{"compound": "reaction in water in which H2O2, acting with HCl, oxidizes the Si–Ge bond of Si(GeH3)2(OH)-GeH3 (a molecular model of SiGe)", "system": "3 additional explicit water molecules, 1 M preassociated etchant, stepwise oxidation", "method": "PBE0-D3(BJ)/SMD//B3LYP-D4", "remark": "this method missed its lab check", "G(reactant complex) − G(separated reactants) at 25 °C [kJ mol⁻¹]": 15.6, "Gibbs free energy change for forming the intermediate adduct from the separated reactants at 25 °C [kJ mol⁻¹]": 61.5, "relative Gibbs energy of the post-reaction complex (25 °C, separated reactants as zero) [kJ mol⁻¹]": -428.7}
{"compound": "aqueous Zn-Te scission with HF as the etching species (Zn(OH)(H2O)2-TeH cluster for ZnTe)", "system": "3 extra explicit H2O, [etchant] = 1 M, incoming ligand coordinates to the metal first", "method": "B3LYP-D4/C-PCM", "remark": "this method missed its lab check; a structure keeps a stray imaginary mode; the metal has fewer neighbors than in many solids, so may react far more easily than its film; the metal may hold too few waters; ωB97M-V's barriers on metals are below measured ones", "ΔG at 25 °C from the lower to the upper of the two points defining the ωB97M-V barrier [kJ mol⁻¹]": 59.4}
{"compound": "bare Ir(111)", "system": "band of the C-C stretch of CH bonded to two C and Pt (mixed with the bend of CH bonded to two C and Pt; the 3rd highest in wavenumber of 3 such; one mode per cell) at the reacting site after the step Pt(MeCp)Me3 → C9H15Pt* + H* (Pt(MeCp)Me3 dissociates at a C-H bond of the ring's methyl), 1.0 nm² cell", "method": "PBEsol", "remark": "the product may have lower forms", "mean internuclear distance r of the bonds taking part in the stretch [Å]": 1.470}
{"compound": "am-SiO2 with a surface OH concentration of 4.1 per nm²", "system": "C atom (in a molecule with no bond to the surface; bonded to N and 3 C) of intact adsorbed tBuNH2, surface concentration Γ = 0.69 nm⁻²", "method": "r²SCAN ΔSCF on r²SCAN+rVV10 geometries", "remark": "its lab check passed, but had no case like this; one small patch, and a learned potential made the glass; the surface is metastable, as it has a lower form; at best metastable, as a reacted form is lower", "C 1s BE (vs. E_vac of the adsorbate-free surface, one-point calibration to experiment) [eV]": 291.45}
{"compound": "cubic Al", "space_group": "Fm-3m, cubic", "system": "pair of substitutional cobalt (replacing aluminum) and interstitial nitrogen atoms, 108-atom host supercell, defects separated by 1.96 Å, no host atom adjacent to both, 3 aluminum atoms next to the nitrogen", "method": "r2SCAN", "change in relaxation volume upon pair formation [Å3]": 1.0, "greatest distance moved by a host atom [Å]": 0.08, "Co Bader charge [e]": -1.55, "shortest cobalt-aluminum distance [Å]": 2.51, "Co off-site displacement [Å]": 0.33, "N Bader charge [e]": -2.18}
{"compound": "a (101) superlattice of rutile TiO2 and SnO2", "system": "3 and 1 cation planes in turn, stress-free, space group P21/c, the ideal rutile cell's axes, single domain at 0 K and fixed strain", "method": "LDA", "remark": "the same calculation in r2SCAN+rVV10 missed its lab check; the rutile cell can't hold a distortion that may lower it; functionals disagree on whether it's polar; undoped rutile TiO2 comes out much too soft", "effective dielectric permittivity across the layers for a field swing of ±1 MV/cm": 42.1, "field-induced out-of-plane polarization at 1 MV/cm [μC/cm²]": 3.64, "stored energy density at an out-of-plane field of 1 MV/cm [J/cm³]": 1.82}
{"compound": "cubic CdS", "space_group": "F-43m, cubic", "system": "(111) facet, 20.4 Å slab, relaxed (1×1) cell, cleaved between planes 2.54 Å apart, Cd- and S-terminated faces, topmost S atom of the S-terminated face", "method": "r2SCAN", "remark": "may depend on the slab's thickness", "vertical shift from the bulk lattice site (positive towards the vacuum) [Å]": -0.04, "in-plane displacement from the bulk position [Å]": 2.40, "q_Bader [e]": -0.76, "shortest sulfur-cadmium distance [Å]": 2.514}
{"compound": "dimerized Si(100)-(2×1) with one terminal Si-Cl bond per dimer atom", "system": "etch step Cl2(g) → Cl (held as an anion, near the surface but with no covalent bond to it) + Cl (on the site's neighbour Si and the site's own Si), with the surface's Si-Si (the named bond) parted (the first reaction of Cl2 near the Si-Si back bond of (*Ge)(*Si)SiCl2; once the site has reacted with 1 Cl2; Ge in place of one of the site's Si neighbours), simulation box with 1.18 nm² in-plane area", "method": "HSE06-D3(BJ)//r²SCAN+rVV10", "remark": "not checked against measurements; includes the strain of a crowded layer", "binding energy of the reactant to the surface (negative if bound) [eV]": -0.21, "product energy relative to the separated reactants [eV]": 0.48}